Computed values

* P42/nmc-phase HfO2 whose cation sites are 18.8% Sc and whose O sites are 4.69% vacant, the vacancies compensating the dopant, zero stress, one Hf26Sc6O61 special quasirandom structure (SQS): r2SCAN+rVV10 (remark: the tetragonal cell is distorted, and is tetragonal only on average; nearer to cubic than to tetragonal) effective coordination of Sc atoms 6.4, average bond length of Sc 2.157 Å, effective coordination of Hf atoms 6.8, average bond length of Hf 2.133 Å, effective coordination of O atoms 3.6, average bond length of O 2.140 Å
* antipolar orthorhombic (Pbca) HfO2 with Sc on 6.25% of the cation sites and F on 3.12% of the anion sites, stress-free, one quasi-random Hf30Sc2O62F2 cell: r2SCAN+rVV10 effective coordination of Sc atoms 7.0, average bond length of Sc 2.150 Å, effective coordination of Hf atoms 6.8, average bond length of Hf 2.132 Å, effective coordination of O atoms 3.5, average bond length of O 2.130 Å
* ZrO2 + 3.12 at.% Sc + 3.12 at.% Ta (cation basis), orthorhombic Pbca, antipolar, zero stress, one Zr30ScTaO64 special quasirandom structure (SQS): r2SCAN+rVV10 effective coordination of Sc atoms 6.9, average bond length of Sc 2.170 Å, effective coordination of Zr atoms 6.8, average bond length of Zr 2.148 Å, effective coordination of Ta atoms 6.8, average bond length of Ta 2.051 Å
* polar orthorhombic (Pca21) Hf0.5Zr0.5O2 with Sc on 6.25% of the cation sites and Ta on 6.25% of the cation sites, stress-free, one quasi-random Hf14Zr14Sc2Ta2O64 cell: r2SCAN+rVV10 effective coordination of Sc atoms 6.6, average bond length of Sc 2.153 Å, effective coordination of Hf atoms 6.7, average bond length of Hf 2.130 Å, effective coordination of Zr atoms 6.8, average bond length of Zr 2.143 Å
* tetragonal (P42/nmc) Hf0.5Zr0.5O2 with Sc on 6.25% of the cation sites, compensating vacancies on 1.56% of the O sites and uncompensated vacancies on 1.56% of the O sites, stress-free, one quasi-random Hf15Zr15Sc2O62 cell: r2SCAN+rVV10 effective coordination of Sc atoms 6.3, average bond length of Sc 2.154 Å, effective coordination of Hf atoms 6.6, average bond length of Hf 2.130 Å, effective coordination of Zr atoms 6.6, average bond length of Zr 2.157 Å
* P42/nmc-phase HfO2 whose cation sites are 6.25% Sc and whose O sites are 1.56% vacant, the vacancies compensating the dopant, on a (001) polar-phase template at -3% epitaxial strain, in its own energetically favored orientation, one Hf30Sc2O63 quasirandom configuration: r2SCAN+rVV10 effective coordination of Sc atoms 6.4, average bond length of Sc 2.145 Å, effective coordination of Hf atoms 6.6, average bond length of Hf 2.122 Å, effective coordination of O atoms 3.4, average bond length of O 2.123 Å
* P42/nmc-phase Hf0.5Zr0.5O2 whose cation sites are 12.5% Sc and whose O sites are 3.12% vacant, the vacancies compensating the dopant, zero stress, one Hf14Zr14Sc4O62 special quasirandom structure (SQS): r2SCAN+rVV10 effective coordination of Sc atoms 6.3, average bond length of Sc 2.146 Å, effective coordination of Hf atoms 6.9, average bond length of Hf 2.146 Å, effective coordination of Zr atoms 6.8, average bond length of Zr 2.159 Å
* layered hexagonal (held flat) GaN with Sc on 33.3% of the cation sites, with the dopants filling adjacent basal planes in turn, stress-free, Ga32Sc16N48 cell: r2SCAN+rVV10 effective coordination of Sc atoms 4.5, average bond length of Sc 2.084 Å, effective coordination of Ga atoms 4.6, average bond length of Ga 2.048 Å, effective coordination of N atoms 4.5, average bond length of N 2.060 Å